Crystal  Symmetry  Case  Theory  Remark  Result
pyrite-type GeN₂  -  C substituting for Ge, 1 in 16  r2SCAN+D3(BJ)  -  substitution energy E_sub 5.9 eV
cubic Mg₄Hf₄Cu₃AgIn₄  P4̄3m, cubic  -  GGA-PBEsol  -  V/N 19 Å^3/atom
trigonal MgZn₂F₆  P3̄1m, trigonal  (101̄0) facet, 4.4 Å film  r²SCAN  -  surface energy per unit area 0.9 J/m^2
monoclinic Cu₄ZnCdGe₂Te₈  C2, monoclinic  -  SG4  -  formation energy -0.1 eV atom⁻¹
tetragonal Hf₂FeIr₂CoGa₂  P4̄m2, tetragonal  neutral antisite Ga on the Fe sublattice, 32-atom cell, from the pure elements  r²SCAN  doubtful  ΔE_f 0.2 eV
monoclinic Sc₂MnFeCGe₂  Cm, monoclinic  (010) facet, 5.5 Å film  LDA  -  N(E) within ~0.2 eV of E_F 0.858 states/eV per atom; spin polarisation of the electronic states near the Fermi level -7.72 %; maximum local spin moment 1.972 μB
monoclinic CuAsF₅  C2/c, monoclinic  nanosheet, 1 layer  HSE06+D3  not the ground state  ionisation energy 9.5 eV
Ni2SiO4  Fd-3m  Te substituting for Ni, 1 in 8  r2SCAN+rVV10  -  substitution energy E_sub 5.2 eV
tetragonal NbRu₅Si₄  P4/mmm, tetragonal  (110) facet, 8.2 Å film  r²SCAN  -  E_vac − E_F 4.8 eV
Mg2Au2Ag3  C2/m  (001) surface, 12.9 Å film  OFR2  doubtful: it includes the strain energy of another functional's geometry  surface energy per unit area 1.1 J/m^2
rhombohedral Sc₄IrCo₂  R3̄m, rhombohedral  neutral missing Co atom, 28-atom cell, from the pure elements  GGA-PBEsol  -  ΔE_f 0.9 eV
CrMoAs2  Pmc21  (010) surface, 12.5 Å film  PBEsol+DMFT  -  theoretical band gap 0.0 eV
orthorhombic GaAl₅As₃Sb₃  Pmm2, orthorhombic  Sn substituting for Sb (site 1 of 3), 1 in 6  LDA  doubtful: it includes the strain energy of another functional's geometry  substitution energy E_sub 1.0 eV
rhombohedral W₄C₃  R3̄m, rhombohedral  neutral C self-interstitial, 28-atom cell, C-rich  rev-vdW-DF2  doubtful: it includes the strain energy of another functional's geometry  ΔE_f 0.1 eV
tetragonal CrGaAl₂  I4/mmm, tetragonal  W substituting for Cr, 1 in 8  r²SCAN  -  N(E) within ~0.4 eV of E_F 0.279 states/eV per atom; spin polarisation of the electronic states near the Fermi level -11.38 %; total spin moment per cell 1.021 μB; maximum local spin moment 2.884 μB
C15 TiCo₂  Fd3̄m, cubic  Pb substituting for Co, 1 in 16  HSE12s  doubtful: the cell isn't fully relaxed  N(E) within ~0.4 eV of E_F 0.462 states/eV per atom; spin polarisation of the electronic states near the Fermi level -9.37 %; total spin moment per cell 13.12 μB; maximum local spin moment 2.255 μB